Crystal & Symmetry & Case & Functional & Remark & Conduction-band effective mass [m0] & lab value \\
\hline
Ge3SiO8 & Immm & - & GLLB-SC & - & 0.33 & - \\
Cs4HfTiCl12 & R-3m & - & DFT (PBEsol) & doubtful & 4.21 & - \\
BaSr3Si4N8 & Cm & - & DFT (PBEsol) & - & 0.42 & - \\
γ-Si$_3$N$_4$ & - & - & GFN1-xTB (tight binding) & - & 1.05 & Si3N4 (amorphous): electron mass 0.5 m_e (film, approximate value) \\
Cd$_7$HgS$_6$Se$_2$ & Cm & - & DFT (PBE) & - & 0.08 & - \\
Ga5AlAs6 & P31m & - & SCAN & - & 0.06 & - \\
Ga$_3$InSe$_4$ & Cm & +1.5% uniaxial strain along [100] & PBE+D3(BJ) & - & 0.10 & - \\
PdRb$_2$F$_6$ & Fm$\bar{3}$m & - & LDA (VWN) & - & 2.45 & - \\
SnGeSSe & Pmc21 & - & PW91 & - & 0.31 & - \\
MgZn3O4 & Pmm2 & - & LAK & - & 0.26 & - \\
AgCsO & I4/mmm & - & PBE+D3(BJ) & - & 0.39 & - \\
Bi$_2$MnS$_4$ & R$\bar{3}$m & - & LAK & - & 0.30 & - \\
AlScO$_3$ & R3 & -1.5% biaxial strain in the (0001) plane, other dimensions held & DFT-LDA & doubtful: the k-points may have missed a band edge, or a crossing of bands & 2.53 & - \\
MoWTe$_4$ & P$\bar{6}$m2 & - & DFT-LDA & - & 0.41 & - \\
CdCa$_5$O$_6$ & Cm & -0.75% uniaxial strain along [100] & DFT (PBEsol) & - & 0.42 & - \\
ZrHfSrBaO$_6$ & Pmmm & - & DFT (PBEsol) & - & 0.47 & - \\